[DFT-r2SCAN] silicon-doped P6₃mc InN with 1.39% substitution on the indium sublattice (4.5×10²⁰ dopant atoms/cm³), non-SOC calculation, ordered array of neutral impurities, host at its undoped r2SCAN lattice constants (remark: not checked against measurements): valence band edge shift due to doping (lowest split component) = -0.296 eV, share of the valence-band-edge spectral weight in the lowest split level = 8 %, change in energy with doping of the next-to-lowest level arising from valence band edge splitting = 0.001 eV, second-lowest-sublevel spectral weight of the split valence band edge E_v = 87 %
[HSE06 on r²SCAN geometries] Mn-doped ZnO (P63mc, 2.78% of Zn sites substituted, 1.2×10²¹ cm⁻³), non-SOC calculation, ordered array of neutral impurities, host at its undoped r2SCAN lattice constants (remark: not checked against measurements; the valence band edge is ill-defined): dopant-induced shift ΔE of the lowest-lying sublevel of the majority-spin valence-band edge = -0.099 eV, spectral weight of the lowest level of the split valence band edge (majority spin) = 74 %, change in energy with doping of the next-to-lowest level split from the top of the valence band, for majority spin = 0.674 eV, share of the valence-band-edge spectral weight in its second-lowest split component (majority spin) = 22 %
[DFT-r2SCAN] AlP (F-43m) with Cd on 1.56% of the Al sites (3.8×10²⁰ cm⁻³), periodic array of neutral dopants, at the undoped r2SCAN lattice, no spin-orbit coupling (remark: not checked against measurements; its carriers are neither clearly free nor bound; the valence band edge is ill-defined): valence band edge shift due to doping (lowest split component) = -0.165 eV, share of the valence-band-edge spectral weight in the lowest split level = 36 %, change in energy with doping of the next-to-lowest level arising from valence band edge splitting = 0.140 eV, second-lowest-sublevel spectral weight of the split valence band edge E_v = 63 %
[DFT-r2SCAN] Zn2SnO4 (P4122), with 6.25% of Zn replaced by Mo (1.5 × 10^21 cm^-3), periodically repeated neutral dopants, site with 6 O neighbors, r2SCAN lattice constants of the pristine host, no SOC (remark: not checked against measurements): dopant-induced shift ΔE of the lowest-lying sublevel of the majority-spin valence-band edge = -0.450 eV, spectral weight of the lowest level of the split valence band edge (majority spin) = 10 %, change in energy with doping of the next-to-lowest level split from the top of the valence band, for majority spin = -0.090 eV, share of the valence-band-edge spectral weight in its second-lowest split component (majority spin) = 43 %, ΔE of the third-lowest VBM-derived level on doping, majority spin = 0.011 eV, spectral weight of the third-lowest level into which the valence band edge splits, majority spin = 28 %
[LAK on r²SCAN geometries] C-doped InN (P63mc, 6.25% of In sites substituted, 2.0×10²¹ cm⁻³), periodic neutral dopants, r2SCAN lattice of the undoped material, dopant site symmetry m, SOC not included (remark: not checked against measurements; the host is distorted throughout the cell): valence band edge shift due to doping (lowest split component) = -0.095 eV, share of the valence-band-edge spectral weight in the lowest split level = 13 %, change in energy with doping of the next-to-lowest level arising from valence band edge splitting = 0.034 eV, second-lowest-sublevel spectral weight of the split valence band edge E_v = 44 %
[HSE06 on r²SCAN geometries] bulk InP (F-43m) in which 3.12% of the phosphorus sites are occupied by chlorine (impurity density 6.1×10²⁰ cm⁻³), periodic array of neutral dopants, at the undoped r2SCAN+rVV10 lattice, site symmetry m, no spin-orbit coupling (remark: not checked against measurements; the host is distorted throughout the cell): valence band edge shift due to doping (lowest split component) = -0.287 eV, share of the valence-band-edge spectral weight in the lowest split level = 9 %, change in energy with doping of the next-to-lowest level arising from valence band edge splitting = -0.090 eV, second-lowest-sublevel spectral weight of the split valence band edge E_v = 60 %, shift upon doping of the third-lowest split VB-edge level = 0.139 eV, third-lowest split VB-edge level spectral weight = 22 %
[HSE06 on r²SCAN geometries] Mg-doped cubic BN (F-43m) with 3.12% of the B sites substituted (2.7×10²¹ cm⁻³), non-SOC calculation, ordered array of neutral impurities, host at its undoped r2SCAN lattice constants (remark: not checked against measurements; its carriers are neither clearly free nor bound; the valence band edge is ill-defined): doping-induced valence-band-edge shift ΔE_v for the lowest split component (minority spin) = -0.636 eV, spectral weight of the lowest VBM-derived level (minority spin) = 33 %, energy shift on doping of the second-lowest component of the split valence band maximum in the minority-spin channel = 0.518 eV, share of the valence-band-edge spectral weight in its second-lowest split component (minority spin) = 64 %
[TASK on r²SCAN geometries] cubic In2O3 (space group Ia-3) in which H replaces 1.04% of the O atoms (4.8×10²⁰ cm⁻³), non-SOC calculation, ordered array of neutral impurities, host at its undoped r2SCAN lattice constants (remark: not checked against measurements): valence band edge shift due to doping (lowest split component) = -0.155 eV, share of the valence-band-edge spectral weight in the lowest split level = 8 %, change in energy with doping of the next-to-lowest level arising from valence band edge splitting = -0.002 eV, second-lowest-sublevel spectral weight of the split valence band edge E_v = 90 %
[LAK on r²SCAN geometries] Zn2SnO4 (P4122), with 25% of Sn replaced by W (3.1 × 10^21 cm^-3), non-SOC calculation, ordered array of neutral impurities, host at its undoped r2SCAN lattice constants (remark: not checked against measurements; dopant states pin the Fermi level, so the carrier count is an estimate): dopant-induced shift ΔE of the lowest-lying sublevel of the majority-spin valence-band edge = -0.202 eV, spectral weight of the lowest level of the split valence band edge (majority spin) = 22 %, change in energy with doping of the next-to-lowest level split from the top of the valence band, for majority spin = 0.014 eV, share of the valence-band-edge spectral weight in its second-lowest split component (majority spin) = 73 %
[LAK on r²SCAN geometries] Sb-doped GaN (P63mc, 2.78% of N sites substituted, 1.2×10²¹ cm⁻³), non-SOC calculation, ordered array of neutral impurities, host at its undoped r2SCAN lattice constants (remark: not checked against measurements): valence band edge shift due to doping (lowest split component) = -0.152 eV, share of the valence-band-edge spectral weight in the lowest split level = 77 %, change in energy with doping of the next-to-lowest level arising from valence band edge splitting = 1.183 eV, second-lowest-sublevel spectral weight of the split valence band edge E_v = 16 %
[HSE06 on r²SCAN geometries] AlAs (F-43m) with Cd on 6.25% of the Al sites (1.4×10²¹ cm⁻³), periodic array of neutral dopants, at the undoped r2SCAN lattice, no spin-orbit coupling (remark: not checked against measurements): valence band edge shift due to doping (lowest split component) = -0.582 eV, share of the valence-band-edge spectral weight in the lowest split level = 13 %, change in energy with doping of the next-to-lowest level arising from valence band edge splitting = 0.210 eV, second-lowest-sublevel spectral weight of the split valence band edge E_v = 83 %
[HSE06 on r²SCAN geometries] Zn2SnO4 (P4122), with 3.12% of O replaced by F (1.5 × 10^21 cm^-3), periodic neutral doping, mixed 3 Zn / 1 Sn neighbour shell, cell fixed at the r2SCAN lattice of the undoped host, site symmetry 1, no SOC (remark: not checked against measurements; another form is close in energy, and other methods may prefer it): valence band edge shift due to doping (lowest split component) = -0.216 eV, share of the valence-band-edge spectral weight in the lowest split level = 8 %, change in energy with doping of the next-to-lowest level arising from valence band edge splitting = -0.005 eV, second-lowest-sublevel spectral weight of the split valence band edge E_v = 76 %
[DFT-r2SCAN] zirconium-doped P6₃mc GaN with 1.39% substitution on the gallium sublattice (6.1×10²⁰ dopant atoms/cm³), non-SOC calculation, ordered array of neutral impurities, host at its undoped r2SCAN lattice constants (remark: not checked against measurements): valence band edge shift due to doping (lowest split component) = -0.374 eV, share of the valence-band-edge spectral weight in the lowest split level = 8 %, change in energy with doping of the next-to-lowest level arising from valence band edge splitting = -0.018 eV, second-lowest-sublevel spectral weight of the split valence band edge E_v = 89 %
[LAK on r²SCAN geometries] MgZnO2 (Pmc21) with W replacing 12.5% of the Zn atoms, i.e. 2.6×10²¹ W atoms per cm³, ordered alloy, periodic neutral dopants, undoped r2SCAN lattice, site symmetry m, no SOC (remark: not checked against measurements; the host is distorted throughout the cell; another form is close in energy, and other methods may prefer it; the valence band edge is ill-defined): dopant-induced shift ΔE of the lowest-lying sublevel of the majority-spin valence-band edge = -0.518 eV, spectral weight of the lowest level of the split valence band edge (majority spin) = 10 %, change in energy with doping of the next-to-lowest level split from the top of the valence band, for majority spin = -0.071 eV, share of the valence-band-edge spectral weight in its second-lowest split component (majority spin) = 40 %
[LAK on r²SCAN geometries] Ti-substituted 3C-SiC (F-43m) at a doping level of 3.0×10²¹ atoms/cm³ (6.25% of C lattice positions), neutral dopant in a 3m configuration, repeated periodically, cell clamped at the dopant-free r2SCAN lattice, SO coupling ignored (remark: not checked against measurements; the valence band edge is ill-defined): valence band edge shift due to doping (lowest split component) = -0.496 eV, share of the valence-band-edge spectral weight in the lowest split level = 39 %, change in energy with doping of the next-to-lowest level arising from valence band edge splitting = -0.451 eV, second-lowest-sublevel spectral weight of the split valence band edge E_v = 22 %, shift upon doping of the third-lowest split VB-edge level = 1.207 eV, third-lowest split VB-edge level spectral weight = 22 %
[DFT-r2SCAN] cubic SrTiO3 (Pm-3m) with F on 4.17% of the O sites (2.1×10²¹ cm⁻³), periodic array of neutral dopants, at the undoped r2SCAN lattice, no spin-orbit coupling (remark: not checked against measurements; forms that distort the whole host were lower): valence band edge shift due to doping (lowest split component) = -0.483 eV, share of the valence-band-edge spectral weight in the lowest split level = 10 %, change in energy with doping of the next-to-lowest level arising from valence band edge splitting = -0.362 eV, second-lowest-sublevel spectral weight of the split valence band edge E_v = 12 %, shift upon doping of the third-lowest split VB-edge level = -0.073 eV, third-lowest split VB-edge level spectral weight = 41 %